Relaxed structures from a DFT study of CH3O adsorbed on Rh(111) precovered with 2.5 Me-amd per nm²

They can include metastable forms and reference structures, such as a clean host or a free molecule. Learned potentials proposed many of the starting structures, and made any amorphous part.

A slab (C17H39N8ORh100), relaxed in rev-vdW-DF2 with the first 50 atoms held:
165
Lattice="13.4753 0 0 -6.7377 11.67 0 0 0 25" pbc="T T F"
Rh 0 1.556 6
Rh 2.695 1.556 6
Rh 5.39 1.556 6
Rh 8.085 1.556 6
Rh 10.78 1.556 6
Rh -1.347 3.89 6
Rh 1.348 3.89 6
Rh 4.043 3.89 6
Rh 6.738 3.89 6
Rh 9.433 3.89 6
Rh -2.695 6.224 6
Rh 0 6.224 6
Rh 2.695 6.224 6
Rh 5.39 6.224 6
Rh 8.085 6.224 6
Rh -4.043 8.558 6
Rh -1.347 8.558 6
Rh 1.348 8.558 6
Rh 4.043 8.558 6
Rh 6.738 8.558 6
Rh -5.39 10.892 6
Rh -2.695 10.892 6
Rh 0 10.892 6
Rh 2.695 10.892 6
Rh 5.39 10.892 6
Rh 1.348 0.778 8.2
Rh 4.043 0.778 8.2
Rh 6.738 0.778 8.2
Rh 9.433 0.778 8.2
Rh 12.128 0.778 8.2
Rh 0 3.112 8.2
Rh 2.695 3.112 8.2
Rh 5.39 3.112 8.2
Rh 8.085 3.112 8.2
Rh 10.78 3.112 8.2
Rh -1.347 5.446 8.2
Rh 1.348 5.446 8.2
Rh 4.043 5.446 8.2
Rh 6.738 5.446 8.2
Rh 9.433 5.446 8.2
Rh -2.695 7.78 8.2
Rh 0 7.78 8.2
Rh 2.695 7.78 8.2
Rh 5.39 7.78 8.2
Rh 8.085 7.78 8.2
Rh -4.043 10.114 8.2
Rh -1.347 10.114 8.2
Rh 1.348 10.114 8.2
Rh 4.043 10.114 8.2
Rh 6.738 10.114 8.2
Rh 2.698 0.008 10.343
Rh -1.345 2.33 10.344
Rh 6.734 2.329 10.342
Rh 1.35 7.003 10.342
Rh -5.391 9.335 10.34
Rh 1.345 2.35 10.378
Rh 4.043 2.348 10.373
Rh 9.43 2.345 10.372
Rh 0.013 4.662 10.371
Rh 2.697 4.67 10.375
Rh 5.379 4.663 10.37
Rh 8.085 4.666 10.375
Rh 10.771 4.663 10.376
Rh -1.35 7.007 10.375
Rh 4.047 7.015 10.373
Rh 6.749 6.99 10.371
Rh 9.42 7.016 10.406
Rh -2.68 9.323 10.366
Rh 0.004 9.334 10.37
Rh 2.711 9.328 10.367
Rh 5.393 9.331 10.375
Rh -1.354 11.648 10.417
Rh 6.744 11.649 10.422
Rh 1.339 11.656 10.377
Rh 4.057 11.662 10.374
Rh -0.005 1.563 12.518
Rh 2.689 1.563 12.506
Rh 5.391 1.559 12.515
Rh 8.077 1.56 12.505
Rh 10.775 1.563 12.503
Rh -1.341 3.886 12.509
Rh 6.72 3.872 12.503
Rh -2.665 6.221 12.507
Rh 0.014 6.223 12.503
Rh 2.695 6.245 12.506
Rh 5.39 6.219 12.5
Rh -4.04 8.528 12.536
Rh 1.365 8.547 12.498
Rh 6.736 8.535 12.496
Rh -5.407 10.905 12.548
Rh -2.702 10.917 12.54
Rh 2.682 10.908 12.505
Rh 4.04 3.884 12.642
Rh 8.094 6.208 12.645
Rh -1.318 8.547 12.634
Rh 4.041 8.566 12.644
Rh -0.005 10.889 12.642
Rh 1.358 3.891 12.659
Rh 9.433 3.892 12.652
Rh 5.38 10.891 12.658
O -4.049 10.231 14.063
N 1.563 3.923 14.702
N 3.895 3.868 14.684
N 9.324 4.045 14.696
N 8.17 6.072 14.688
N -1.184 8.666 14.675
N 4.106 8.686 14.687
N 0.001 10.674 14.681
N 5.227 10.732 14.7
H 12.658 1.028 14.811
H 10.103 2.109 14.807
H 5.973 4.097 14.8
H -0.493 4.27 14.821
H 2.841 7.019 14.787
H -2.572 7.113 14.841
H 6.937 7.76 14.777
H 7.472 0.95 14.861
C 2.733 3.817 15.342
C 8.794 5.087 15.344
C -0.452 9.586 15.313
C 4.716 9.676 15.345
C 7.459 0.015 15.445
C 5.136 3.775 15.445
C -1.771 7.576 15.445
C 3.515 7.591 15.45
C -3.999 10.603 15.429
H 2.687 0.033 15.523
C 12.488 0.174 15.488
C 9.916 2.965 15.478
C 0.337 3.984 15.49
C 7.552 7.146 15.457
H 1.778 11.399 15.623
H -1.037 6.781 15.677
H 5.352 2.738 15.769
H 4.279 6.882 15.824
H 0.075 3.009 15.942
H 10.887 3.251 15.925
H 8.301 7.818 15.919
H -3.054 10.246 15.874
H -4.852 10.152 15.968
H 6.722 11.606 15.961
H 6.884 6.758 16.25
H 11.779 0.501 16.27
H 9.242 2.615 16.282
H 5.13 4.435 16.332
H 0.396 4.745 16.291
H 2.909 7.954 16.3
H 6.972 0.232 16.413
H -2.227 7.93 16.388
C 2.756 3.627 16.845
C -0.113 9.381 16.776
C 8.904 5.154 16.854
C 4.829 9.601 16.854
H -0.072 8.313 17.019
H 0.865 9.819 17.011
H 3.542 2.916 17.13
H 1.802 3.243 17.219
H 9.822 4.669 17.205
H 8.913 6.191 17.206
H 4.924 8.562 17.189
H 5.702 10.155 17.216
H 8.052 4.644 17.336
H 3.937 10.029 17.344
H 2.966 4.577 17.366
H -0.857 9.85 17.442

A slab (C17H39N8ORh100), relaxed in rev-vdW-DF2 with the first 50 atoms held:
165
Lattice="13.4753 0 0 -6.7377 11.67 0 0 0 25" pbc="T T F"
Rh 0 1.556 6
Rh 2.695 1.556 6
Rh 5.39 1.556 6
Rh 8.085 1.556 6
Rh 10.78 1.556 6
Rh -1.347 3.89 6
Rh 1.348 3.89 6
Rh 4.043 3.89 6
Rh 6.738 3.89 6
Rh 9.433 3.89 6
Rh -2.695 6.224 6
Rh 0 6.224 6
Rh 2.695 6.224 6
Rh 5.39 6.224 6
Rh 8.085 6.224 6
Rh -4.043 8.558 6
Rh -1.347 8.558 6
Rh 1.348 8.558 6
Rh 4.043 8.558 6
Rh 6.738 8.558 6
Rh -5.39 10.892 6
Rh -2.695 10.892 6
Rh 0 10.892 6
Rh 2.695 10.892 6
Rh 5.39 10.892 6
Rh 1.348 0.778 8.2
Rh 4.043 0.778 8.2
Rh 6.738 0.778 8.2
Rh 9.433 0.778 8.2
Rh 12.128 0.778 8.2
Rh 0 3.112 8.2
Rh 2.695 3.112 8.2
Rh 5.39 3.112 8.2
Rh 8.085 3.112 8.2
Rh 10.78 3.112 8.2
Rh -1.347 5.446 8.2
Rh 1.348 5.446 8.2
Rh 4.043 5.446 8.2
Rh 6.738 5.446 8.2
Rh 9.433 5.446 8.2
Rh -2.695 7.78 8.2
Rh 0 7.78 8.2
Rh 2.695 7.78 8.2
Rh 5.39 7.78 8.2
Rh 8.085 7.78 8.2
Rh -4.043 10.114 8.2
Rh -1.347 10.114 8.2
Rh 1.348 10.114 8.2
Rh 4.043 10.114 8.2
Rh 6.738 10.114 8.2
Rh 2.698 0.008 10.343
Rh -1.345 2.33 10.344
Rh 6.734 2.329 10.342
Rh 1.35 7.003 10.342
Rh 8.085 9.335 10.34
Rh 1.345 2.349 10.378
Rh 4.043 2.348 10.373
Rh 9.43 2.345 10.371
Rh 0.013 4.662 10.371
Rh 2.698 4.67 10.375
Rh 5.379 4.663 10.37
Rh 8.085 4.666 10.375
Rh 10.771 4.663 10.376
Rh -1.351 7.007 10.375
Rh 4.047 7.015 10.373
Rh 6.749 6.99 10.371
Rh 9.42 7.016 10.407
Rh -2.68 9.323 10.366
Rh 0.004 9.334 10.37
Rh 2.711 9.327 10.367
Rh 5.393 9.331 10.375
Rh -1.354 11.648 10.416
Rh 6.744 11.649 10.422
Rh 1.339 11.656 10.377
Rh 4.057 11.662 10.374
Rh -0.005 1.563 12.518
Rh 2.689 1.563 12.506
Rh 5.391 1.559 12.515
Rh 8.077 1.56 12.505
Rh 10.775 1.563 12.503
Rh -1.341 3.886 12.509
Rh 6.72 3.872 12.503
Rh -2.665 6.221 12.507
Rh 0.015 6.222 12.503
Rh 2.695 6.245 12.507
Rh 5.39 6.219 12.5
Rh -4.04 8.528 12.536
Rh 1.366 8.547 12.498
Rh 6.736 8.535 12.496
Rh -5.408 10.905 12.548
Rh -2.702 10.916 12.54
Rh 2.682 10.908 12.505
Rh 4.04 3.884 12.642
Rh 8.094 6.208 12.645
Rh -1.318 8.547 12.634
Rh 4.041 8.566 12.644
Rh -0.005 10.889 12.642
Rh 1.358 3.891 12.659
Rh 9.433 3.891 12.651
Rh 5.38 10.891 12.657
O -4.049 10.231 14.063
N 1.564 3.924 14.701
N 3.897 3.869 14.684
N 9.324 4.043 14.696
N 8.17 6.07 14.688
N -1.183 8.665 14.675
N 4.108 8.686 14.687
N -0.002 10.675 14.68
N 5.229 10.731 14.699
H 12.652 1.03 14.813
H 10.103 2.107 14.807
H 5.973 4.105 14.797
H -0.49 4.276 14.825
H 2.838 7.023 14.79
H -2.568 7.11 14.839
H 6.933 7.754 14.779
H 7.467 0.953 14.861
C 2.734 3.818 15.342
C 8.797 5.087 15.344
C -0.454 9.587 15.313
C 4.723 9.674 15.344
C 7.454 0.017 15.445
C 5.138 3.785 15.445
C -1.77 7.575 15.444
C 3.518 7.591 15.45
C -3.997 10.601 15.429
H 2.691 0.031 15.525
C 12.493 0.172 15.487
C 9.918 2.963 15.477
C 0.339 3.983 15.491
C 7.554 7.144 15.458
H 1.773 11.402 15.625
H -1.034 6.782 15.679
H 5.359 2.752 15.777
H 4.283 6.878 15.817
H 0.076 3.005 15.937
H 10.891 3.249 15.921
H 8.303 7.819 15.914
H -3.052 10.242 15.873
H -4.85 10.149 15.969
H 6.732 11.606 15.951
H 11.789 0.492 16.278
H 9.246 2.615 16.284
H 5.131 4.453 16.327
H 0.401 4.738 16.297
H 6.891 6.756 16.255
H 2.919 7.952 16.306
H 6.967 0.234 16.413
H -2.228 7.929 16.387
C 2.75 3.632 16.846
C -0.114 9.386 16.776
C 8.91 5.157 16.853
C 4.848 9.595 16.852
H -0.084 8.319 17.026
H 0.868 9.814 17.007
H 3.573 2.972 17.146
H 1.816 3.19 17.205
H 9.823 4.663 17.205
H 8.932 6.195 17.201
H 4.932 8.554 17.185
H 5.733 10.136 17.205
H 8.053 4.66 17.34
H 2.89 4.595 17.367
H -0.852 9.867 17.441
H 3.967 10.035 17.352

A slab (C17H39N8ORh100), relaxed in rev-vdW-DF2 with the first 50 atoms held:
165
Lattice="13.4753 0 0 -6.7377 11.67 0 0 0 25" pbc="T T F"
Rh 0 1.556 6
Rh 2.695 1.556 6
Rh 5.39 1.556 6
Rh 8.085 1.556 6
Rh 10.78 1.556 6
Rh -1.347 3.89 6
Rh 1.348 3.89 6
Rh 4.043 3.89 6
Rh 6.738 3.89 6
Rh 9.433 3.89 6
Rh -2.695 6.224 6
Rh 0 6.224 6
Rh 2.695 6.224 6
Rh 5.39 6.224 6
Rh 8.085 6.224 6
Rh -4.043 8.558 6
Rh -1.347 8.558 6
Rh 1.348 8.558 6
Rh 4.043 8.558 6
Rh 6.738 8.558 6
Rh -5.39 10.892 6
Rh -2.695 10.892 6
Rh 0 10.892 6
Rh 2.695 10.892 6
Rh 5.39 10.892 6
Rh 1.348 0.778 8.2
Rh 4.043 0.778 8.2
Rh 6.738 0.778 8.2
Rh 9.433 0.778 8.2
Rh 12.128 0.778 8.2
Rh 0 3.112 8.2
Rh 2.695 3.112 8.2
Rh 5.39 3.112 8.2
Rh 8.085 3.112 8.2
Rh 10.78 3.112 8.2
Rh -1.347 5.446 8.2
Rh 1.348 5.446 8.2
Rh 4.043 5.446 8.2
Rh 6.738 5.446 8.2
Rh 9.433 5.446 8.2
Rh -2.695 7.78 8.2
Rh 0 7.78 8.2
Rh 2.695 7.78 8.2
Rh 5.39 7.78 8.2
Rh 8.085 7.78 8.2
Rh -4.043 10.114 8.2
Rh -1.347 10.114 8.2
Rh 1.348 10.114 8.2
Rh 4.043 10.114 8.2
Rh 6.738 10.114 8.2
Rh 10.779 -0.001 10.347
Rh 2.695 4.668 10.338
Rh 8.088 4.669 10.344
Rh 1.345 7.001 10.341
Rh -2.69 9.337 10.342
Rh 2.694 0.005 10.369
Rh 1.36 2.332 10.368
Rh 4.039 2.324 10.375
Rh 6.749 2.327 10.374
Rh 9.421 2.328 10.373
Rh -1.343 2.357 10.381
Rh -0.015 4.686 10.415
Rh 5.391 4.68 10.374
Rh 10.779 4.668 10.372
Rh -4.033 6.996 10.373
Rh -1.358 6.997 10.374
Rh 4.046 7.004 10.373
Rh 6.729 7 10.374
Rh 2.683 9.319 10.416
Rh 5.374 9.329 10.369
Rh -5.397 9.352 10.376
Rh 0.009 9.35 10.386
Rh -6.725 11.665 10.37
Rh -1.336 11.663 10.367
Rh 1.35 11.667 10.377
Rh 10.78 1.547 12.512
Rh -0.026 1.561 12.503
Rh 5.375 1.568 12.505
Rh 1.361 3.889 12.506
Rh 4.039 3.891 12.505
Rh 6.737 3.894 12.508
Rh 9.411 3.883 12.504
Rh 2.717 6.185 12.494
Rh 8.088 6.222 12.507
Rh -4.042 8.561 12.503
Rh -1.385 8.58 12.494
Rh 6.761 8.57 12.503
Rh -2.693 10.887 12.494
Rh 2.711 10.891 12.508
Rh 5.386 10.908 12.51
Rh 2.689 1.56 12.642
Rh 8.077 1.553 12.65
Rh -1.346 3.901 12.641
Rh -2.705 6.214 12.644
Rh 0.044 6.241 12.56
Rh 5.403 6.238 12.649
Rh 1.358 8.524 12.578
Rh 4.069 8.561 12.642
Rh -0.01 10.911 12.644
Rh -5.39 10.908 12.651
O 0.462 7.456 14.244
N 2.657 1.394 14.683
N 8.03 1.392 14.687
N -1.389 4.063 14.683
N -2.628 6.039 14.683
N 5.33 6.414 14.693
N 4.188 8.447 14.685
N -5.299 11.076 14.691
N -0.027 11.139 14.682
H 0.021 2.521 14.783
H 8.986 3.249 14.806
H 3.453 3.323 14.814
H 6.07 4.463 14.833
H -3.473 7.946 14.806
H 6.81 9.501 14.814
H -1.556 9.718 14.776
H 2.816 10.017 14.827
H 2.166 6.447 14.958
C 2.13 0.352 15.335
C 7.418 0.396 15.336
C -2.068 5.014 15.333
C 1.198 6.873 15.302
C 4.849 7.484 15.336
C 3.353 2.424 15.447
C 3.614 9.558 15.437
C 8.757 2.391 15.461
C -0.688 3.039 15.451
C 5.973 5.359 15.469
C -3.283 7.081 15.465
C 7.502 10.047 15.476
C -0.831 10.197 15.456
H 4.36 10.35 15.647
H 4.377 2.111 15.731
H 9.723 2.001 15.837
H 6.996 5.639 15.792
H 0.605 6.057 15.756
H 12.098 2.27 15.853
H 9.209 6.754 15.859
H -5.268 9.305 15.897
H -0.223 9.385 15.895
H 1.408 7.641 16.073
H 8.165 2.772 16.314
H -0.1 3.47 16.282
H -2.655 7.43 16.305
H 6.907 10.481 16.3
H -1.406 10.7 16.254
H 2.797 2.72 16.355
H 5.381 5.075 16.358
H 3.155 9.231 16.386
C 2.319 0.242 16.834
C 7.54 0.318 16.844
C -2.225 4.931 16.838
C 5.074 7.607 16.83
H 3.281 0.67 17.14
H 10.249 5.265 17.139
H 6.031 7.156 17.117
H 5.089 8.657 17.143
H 8.541 0.632 17.167
H -2.088 3.907 17.2
H -4.442 10.867 17.16
H 0.634 10.969 17.206
H 6.811 0.98 17.342
H 1.526 0.782 17.38
H -1.494 5.575 17.355
H 4.28 7.095 17.401

A slab (C17H39N8ORh100), relaxed in rev-vdW-DF2 with the first 50 atoms held:
165
Lattice="13.4753 0 0 -6.7377 11.67 0 0 0 25" pbc="T T F"
Rh 0 1.556 6
Rh 2.695 1.556 6
Rh 5.39 1.556 6
Rh 8.085 1.556 6
Rh 10.78 1.556 6
Rh -1.347 3.89 6
Rh 1.348 3.89 6
Rh 4.043 3.89 6
Rh 6.738 3.89 6
Rh 9.433 3.89 6
Rh -2.695 6.224 6
Rh 0 6.224 6
Rh 2.695 6.224 6
Rh 5.39 6.224 6
Rh 8.085 6.224 6
Rh -4.043 8.558 6
Rh -1.347 8.558 6
Rh 1.348 8.558 6
Rh 4.043 8.558 6
Rh 6.738 8.558 6
Rh -5.39 10.892 6
Rh -2.695 10.892 6
Rh 0 10.892 6
Rh 2.695 10.892 6
Rh 5.39 10.892 6
Rh 1.348 0.778 8.2
Rh 4.043 0.778 8.2
Rh 6.738 0.778 8.2
Rh 9.433 0.778 8.2
Rh 12.128 0.778 8.2
Rh 0 3.112 8.2
Rh 2.695 3.112 8.2
Rh 5.39 3.112 8.2
Rh 8.085 3.112 8.2
Rh 10.78 3.112 8.2
Rh -1.347 5.446 8.2
Rh 1.348 5.446 8.2
Rh 4.043 5.446 8.2
Rh 6.738 5.446 8.2
Rh 9.433 5.446 8.2
Rh -2.695 7.78 8.2
Rh 0 7.78 8.2
Rh 2.695 7.78 8.2
Rh 5.39 7.78 8.2
Rh 8.085 7.78 8.2
Rh -4.043 10.114 8.2
Rh -1.347 10.114 8.2
Rh 1.348 10.114 8.2
Rh 4.043 10.114 8.2
Rh 6.738 10.114 8.2
Rh 2.698 0.008 10.343
Rh -1.345 2.33 10.344
Rh 6.734 2.329 10.342
Rh 1.35 7.003 10.342
Rh 8.084 9.335 10.34
Rh 1.346 2.349 10.377
Rh 4.042 2.348 10.373
Rh 9.43 2.345 10.371
Rh 0.015 4.661 10.374
Rh 2.698 4.671 10.372
Rh 5.377 4.662 10.373
Rh 8.085 4.666 10.374
Rh 10.77 4.663 10.375
Rh -1.35 7.007 10.376
Rh 4.047 7.015 10.373
Rh 6.748 6.99 10.372
Rh 9.42 7.015 10.406
Rh -2.68 9.322 10.365
Rh 0.004 9.334 10.37
Rh 2.71 9.328 10.367
Rh 5.393 9.331 10.375
Rh -1.354 11.648 10.415
Rh 6.744 11.649 10.421
Rh 1.339 11.656 10.377
Rh 4.056 11.662 10.374
Rh -0.005 1.562 12.515
Rh 2.689 1.563 12.507
Rh 5.39 1.558 12.514
Rh 8.077 1.56 12.504
Rh 10.774 1.564 12.503
Rh -1.341 3.886 12.51
Rh 6.719 3.872 12.504
Rh -2.665 6.22 12.507
Rh 0.014 6.222 12.507
Rh 2.695 6.244 12.504
Rh 5.389 6.22 12.503
Rh -4.041 8.528 12.534
Rh 1.365 8.547 12.499
Rh 6.735 8.535 12.496
Rh -5.408 10.905 12.547
Rh -2.703 10.916 12.539
Rh 2.681 10.908 12.505
Rh 4.042 3.886 12.642
Rh 8.093 6.209 12.645
Rh -1.32 8.547 12.634
Rh 4.041 8.567 12.646
Rh -0.006 10.889 12.641
Rh 1.357 3.891 12.658
Rh 9.432 3.892 12.653
Rh 5.38 10.893 12.657
O -4.05 10.237 14.064
N 1.564 3.912 14.699
N 3.898 3.869 14.687
N 9.31 4.041 14.697
N 8.168 6.075 14.687
N -1.199 8.674 14.675
N 4.099 8.701 14.689
N -0.011 10.68 14.68
N 5.231 10.741 14.7
H 12.688 1.03 14.809
H 10.09 2.105 14.808
H 5.966 3.553 14.762
H -0.515 3.75 14.817
H 2.835 7.035 14.787
H -2.597 7.13 14.834
H 6.955 7.778 14.774
H 7.461 0.956 14.855
C 2.737 3.94 15.344
C 8.782 5.085 15.345
C -0.473 9.597 15.314
C 4.71 9.692 15.346
C 7.438 0.026 15.447
C -1.803 7.594 15.445
C -4.004 10.621 15.427
H 2.676 0.052 15.511
C 12.497 0.182 15.487
C 9.891 2.956 15.482
C 5.139 3.798 15.451
C 0.34 3.928 15.49
C 7.567 7.16 15.454
C 3.493 7.617 15.455
H 1.753 11.409 15.644
H -1.076 6.796 15.692
H 10.854 3.24 15.947
H 5.393 4.765 15.928
H 4.25 6.917 15.859
H 8.327 7.825 15.908
H -3.058 10.273 15.876
H 0.169 4.907 15.979
H -4.855 10.169 15.969
H 6.72 11.604 15.975
H 5.11 3.008 16.224
H 11.782 0.524 16.258
H 9.205 2.601 16.273
H 0.332 3.137 16.264
H 6.899 6.786 16.253
H 2.868 7.991 16.288
H 6.936 0.253 16.405
H -2.268 7.958 16.38
C -0.152 9.404 16.783
C 2.734 4.048 16.855
C 8.88 5.147 16.856
C 4.809 9.627 16.857
H -0.127 8.339 17.04
H 0.828 9.834 17.024
H 3.682 4.441 17.234
H 9.783 4.644 17.216
H 1.931 4.713 17.197
H 8.907 6.184 17.209
H 4.879 8.589 17.203
H 5.691 10.165 17.22
H 2.565 3.063 17.321
H 8.012 4.655 17.329
H 3.923 10.078 17.335
H -0.897 9.89 17.436
